GGA-PBEsol gives the band of the antisymmetric Hf-Cl stretch of Cl bonded to Hf (one mode per cell) at the reacting site after the step Ge-O-H* + HfCl4 → Ge-O-HfCl3* + HCl (earlier: GeCl4 binds at O-H and loses Cl as HCl, then H2O replaces the grafted group's Cl with OH, releasing HCl (three times)) on hydroxylated α-cristobalite SiO2(101) (single silanols, 4.9 OH/nm²) (computational cell 1.6 nm² in area) (remark: the product may have lower forms) a mean internuclear distance r of the bonds taking part in the stretch of 2.420 angstrom.

r2SCAN+rVV10 gives the band of the N-C stretch of CH2 bonded to C and N (mixed with the rock of CH3 bonded to C; the 2nd highest in wavenumber of 4 such; one mode per cell) at the reacting site after the step Hf(NEtMe)4 → Hf(NEtMe)3* + NEtMe* on bare beta-Si3N4 (0001) (computational cell 1.5 nm² in area) (remark: the product may have lower forms) a mean internuclear distance r of the bonds taking part in the stretch of 1.509 angstrom, an interatomic force constant along the bond axis, from the Cartesian Hessian of 13.2 eV/Å² and a weight of the assigned motion in the band of 34 %.

r2SCAN+rVV10 gives the band of the symmetric Sn-H stretch of SnH2 bonded to Ge (one mode per cell) at the reacting site after the step SnH4(g) → SnH3* + H* (at neighbouring atoms of two dimers in one row (bare Si and bare Ge)) on (2×1) reconstruction of clean Si(001) (computational cell 2.4 nm² in area) (remark: the product may have lower forms) a mean internuclear distance r of the bonds taking part in the stretch of 1.719 angstrom and an interatomic force constant along the bond axis, from the Cartesian Hessian of 12.6 eV/Å².

r2SCAN+rVV10 predicts that the band of the C-O stretch of CO bonded to W (the lower in wavenumber of 2 such; 2 modes per cell) at the reacting site before the step W(CO)5* → W(CO)4* + CO* (earlier: W(CO)6 dissociates at its bond to CO) on bare ruthenium (0001) substrate (computational cell 1.0 nm² in area) has a mean internuclear distance r of the bonds taking part in the stretch of 1.146 angstrom and an interatomic force constant along the bond axis, from the Cartesian Hessian of 102.1 eV/Å².